Calculated properties

* La3ScAl8 (R3m): DFT (r2SCAN) volume 21.4 Å³/atom
* FePt15Sc16O56 (C2/m, no. 12): DFT (r2SCAN) (remark: the magnetic order is undecided) net moment 0.05 μB/atom
* Cs2RbYF6 (Fm-3m, no. 225): DFT (r2SCAN) density 4.09 g/cm³, energy above competing phases 11 meV/atom, cohesive energy 4.72 eV/atom
* (001)-oriented Pd5PbSi surface (P4/mmm, no. 123): RPBE adsorption energy of H by RPBE -0.27 eV, adsorption energy of OH by RPBE 0.54 eV, adsorption energy of H less that of OH by RPBE -0.80 eV
* Ca2SnS4 (Pnma), (100) surface: the study of adsorption in HSE06 (starting from r2SCAN+rVV10's structures) adsorption energy of H by HSE06 0.83 eV
* (100)-oriented KInTe2 surface (I4/mcm, no. 140), atoms: as cut: r2SCAN+rVV10 semilocal ionisation energy 5.47 eV, semilocal electron affinity 4.17 eV
* CaZn2Ga (Pnma, no. 62): DFT (r2SCAN) volume 18.8 Å³/atom
* NiAs-type PtSb: DFT (PBEsol) net moment 0.00 μB/atom
* (110)-oriented CuNi2O4 surface (I41/amd, no. 141): DFT (r2SCAN) surface energy 1.05 J/m2
* (01-15)-oriented PbSn2As2 surface (R-3m, no. 166): r2SCAN+rVV10 work function 3.95 eV
* magnesium dimolybdate (MgMo2O7) (P21/c, no. 14), fluorine at an interstitial site: the study of a defect (r2SCAN, against HSE06's band edges) defect's formation energy in mid-gap, under the growth that favours it 1.73 eV, interstitial's formation energy in mid-gap, from its element -1.23 eV
* HgZn2Te3 (Imm2, no. 44): G₀W₀@r2SCAN (with r2SCAN's spin-orbit coupling added) calculated least direct gap by G0W0 with spin-orbit coupling 1.28 eV, calculated excess of the least direct gap over the band gap by G0W0 with spin-orbit coupling 0.00 eV
* BaAg2SnS4 (I222, no. 23): DD-r2SCANH with spin-orbit coupling excess of the least direct gap over the band gap by DD-r2SCANH 0.51 eV
* InGa2AlO6 (C2/c), interstitial H: the study of a defect (r2SCAN, against HSE06's band edges) defect's formation energy in mid-gap, under the growth that favours it -0.43 eV
* diarsenic triselenide (As2Se3) (C2/m, no. 12): DFT (r2SCAN) electronic permittivity by r2SCAN 17.48; vs experiment: As2Se3 (phase not stated): electronic permittivity = 8.8 (along c, 300 K)
* (100)-oriented Hf6CN2 surface (C2/m, no. 12): DFT (r2SCAN) surface energy 2.55 J/m2
* V2AlC MAX phase (P63/mmc), element: Al: r2SCAN, harmonic root-mean-square displacement of Al along one axis at 298 K by r2SCAN 0.071 Å
* Si2BAs (I-42d, no. 122): r2SCAN+rVV10 net moment 0.00 μB/atom
* MgZn3O4 (Pmn21): an optimally tuned hybrid (PBE-based) tuned share of exact exchange at short range 28.8 %, spread of the Wannier function that it's tuned on 0.95 Å²
* SrCa(CO3)2 (Pmc21): r2SCAN+rVV10 net moment 0.00 μB/atom
* (100)-oriented TbFe8Al4 surface (I4/mmm, no. 139): DFT (r2SCAN) adsorption energy of F by r2SCAN -2.066 eV
* (112)-oriented Ta3W2 surface (I4/mmm, no. 139): DFT (r2SCAN) work function 4.34 eV
* Bi3RuTa12O36 (P1): DFT (r2SCAN) energy of formation -2.71 eV/atom
* La2MgNi2 (P4/mbm, no. 127): DFT (r2SCAN) energy of the cheapest swap of two unlike atoms 1.17 eV
* MgInAlO4 (Cmcm, no. 63): DFT (r2SCAN) bulk modulus 165 GPa
* CaAuIn (Pnma, no. 62): DFT (r2SCAN) surface energy of the lowest termination of the easiest face 0.74 J/m², work function of the lowest termination of the easiest face 3.46 eV
* CsAu3Si2 (Pmmn), (110) surface: the study of adsorption in HSE06+D4 (starting from r2SCAN's structures) adsorption energy of H by HSE06+D4 -0.45 eV
* ScIrAs (P-62m): DFT (r2SCAN) volume 16.4 Å³/atom
* Ti3Mo2Ge3 (P63/mcm, no. 193): DFT (r2SCAN) calculated band gap 0.00 eV
* RbBa7W8O32 (P1, no. 1): B3LYP energy of formation -2.78 eV/atom
* wurtzite-stannite CZGeS: DD-r2SCANH with spin-orbit coupling calculated band gap 1.80 eV; vs experiment: band gap = 2.2 eV (orthorhombic)
* Hf2SiC (P63/mmc), (10-10) surface: RPBE adsorption energy of N by RPBE -1.53 eV